Computed values

At the r2SCAN+rVV10 level, a free-standing (101) film of 5 cation layers cut from tetragonal (P42/nmc) HfO2 (indexed on a 3.6 × 3.6 × 5.2 Å cell, with 1 HCl taken up on each face per 45 Å² cell) (remark: not checked against measurements; the bare film is only metastable) shows an E$_{ads}$ per HCl on the clean slab (negative if exothermic) of -2.195 eV.
According to r2SCAN+rVV10, a free-standing (101) slab of polar orthorhombic (Pca21) ZrO$_{2}$ with 8 cation layers (polar axis ∥ c, surface O-to-F exchange (2 F per O) at a coverage of 2 exchanged O per 37 Å² on each face) (remark: not checked against measurements; includes the effect of the field from its faces' net charge; the bare film is only metastable; it may have no barrier to the lower form; only metastable) has a reaction energy relative to the bare film per O replaced by 2 F, consuming HF and releasing H$_{2}$O (negative if favorable) of -2.617 eV.
According to one-shot HSE06 on r2SCAN+rVV10 orbitals and geometries, a free-standing (011) slab of polar orthorhombic (Pca21) Hf$_{0.5}$Zr$_{0.5}$O$_{2}$ with 12 cation layers (adsorbed OH⁻/H⁺ pairs at 1 per 37 Å² (anion on the positive face, cation on the negative), alternately stacked Hf and Zr planes, polar direction parallel to c) (remark: not checked against measurements; the bare film is only metastable) has an E$_{ads}$ per charge pair put on the faces of the bare film by taking up H$_{2}$O (negative if favourable) of -3.585 eV.